Calculated properties

Calculations on an In atom (neighbours O at 2.05, 2.15, 2.16, 2.26, 2.26 and 2.29 Å; nearest metal Ga at 3.04 Å; 4.52 Å from the defect) at an O vacancy (charge +1; the missing O was bonded to 1 In, 1 Ga and 1 Zn; nearest metals Ga at 1.8 Å, In at 2.1 Å, Zn at 2.7 Å, Zn at 3.0 Å and Ga at 3.4 Å) in amorphous InGaZnO4 with LAK on r²SCAN geometries (remark: a learned potential made the glass; this form is never the stable one in HSE06) yield a net s spin on the atom (in its PAW sphere) of 0.002 electrons, a net p spin on the atom (in its PAW sphere) of 0.000 electrons and a net d spin on the atom (in its PAW sphere) of 0.000 electrons.